{"formula": "SnGe7Pb4", "sg": "P3m1", "xc": "DFT-PBEsol", "energy of formation [eV per atom]": 0.25}
{"formula": "Bi2TiWO8", "sg": "C2", "xc": "WC", "remark": "doubtful: it includes the strain energy of another functional's geometry", "energy of formation [eV per atom]": -2.06}
{"formula": "NaLaTa2O6", "sg": "P4/mmm", "xc": "SevenNet-l3i5 (machine-learned potential)", "energy of formation [eV per atom]": -2.76}
{"formula": "InAlSb2", "sg": "R3m", "xc": "r²SCAN+D3(BJ)", "remark": "doubtful: it includes the strain energy of another functional's geometry", "energy of formation [eV per atom]": -0.20}
{"formula": "TaNbS8", "sg": "P422", "xc": "DFT (LDA)", "energy of formation [eV per atom]": -0.87}
{"formula": "Ti4ZnSiC2", "sg": "P-6m2", "xc": "DFT-PBE", "energy of formation [eV per atom]": -0.71}
{"formula": "CdCrSSe", "sg": "R3m", "xc": "AM05", "remark": "doubtful: it includes the strain energy of another functional's geometry", "energy of formation [eV per atom]": -0.37}
{"formula": "LaSi2 (lanthanum disilicide)", "sg": "P6/mmm", "xc": "DFT-PBEsol", "energy of formation [eV per atom]": -0.70, "experiment": "LaSi2 (I41/amd): formation enthalpy -44.4 kcal/mol (298 K)"}